Calculated properties

RuSi as a non-crystalline solid, generated by melt quenching / PBEsol (remark: a learned potential made the glass) / shortest distance from Ru to the nearest Ru 2.52 Å / shortest distance from Ru to the nearest Si 2.24 Å / shortest distance from Si to the nearest Si 2.37 Å